Computed values

According to PBEsol ΔSCF on r²SCAN+rVV10 geometries, a Si atom (in ClH2Si; bonded to 2 H and Cl, and to O of the surface) of reacted SiH2Cl2 (split into ClH2Si (on O) and Cl (on Zn)) on hydroxylated wurtzite ZnO(0001), with 5.6 bridging OH per nm² (coverage 0.92 per nm²) (remark: not checked against measurements; the slab has an unscreened polarization field; other products may be lower) has a core-level Si 2p3/2 binding-energy shift (relative to Si bonded to 2 H and 2 Cl in gaseous SiH2Cl2) of -3.86 eV.